First-principles data

clean InAs(001)-β2(2×4), reaction H2S(g) → SH* + H* (dissociative adsorption; SH goes to the In atom and H to the As atom) at a threefold atom at the trench's edge and the dimer atom that it bears (bare In and bare As), 2.96 nm² cell
functional: r²SCAN+rVV10
d(S–In) at the TS (bond formed): 2.61 Å
d(H–As) at the TS (bond formed): 1.74 Å
TS bond length of the S–H bond that is cleaved: 1.80 Å
ν$_{i}$(TS), lower bound: 728 cm⁻¹

clean (110) InP, reaction H2S(g) → SH* + H* (dissociative adsorption; SH goes to the In atom and H to the P atom) at two top atoms that face each other across a trough (bare In and bare P), slab area 1.47 nm² per cell
functional: r²SCAN+rVV10
TS bond length of the new S-In bond: 2.61 Å
TS bond length of the new H-P bond: 1.70 Å
TS bond length of the scissile S-H bond: 1.72 Å
lower bound on the magnitude of the unstable-mode frequency at the transition state: 570 cm⁻¹